Calculated properties

Compound & Space group & Method & Result & observed \\
\hline
TaScO4 & I4_1md & r2SCAN meta-GGA & density 6.76 g/cm³; energy above competing phases 28 meV/atom; cohesive energy 7.34 eV/atom & - \\
stibiotantalite (TaSbO4) & - & r2SCAN+rVV10 & density 7.63 g/cm³; energy above competing phases -40 meV/atom; cohesive energy 6.23 eV/atom & density 7.53 g/cm³ (stibiotantalite, calculated from X-ray cell) \\
Be2Sr8GeSi5B4O28 & P1 & r2SCAN meta-GGA & density 4.03 g/cm³; energy above competing phases 22 meV/atom; cohesive energy 6.25 eV/atom & - \\
Al4Be17Co3 & P-43m & r2SCAN meta-GGA & density 3.40 g/cm³; energy above competing phases 34 meV/atom; cohesive energy 4.09 eV/atom; states at Fermi level 0.33 per eV per atom & - \\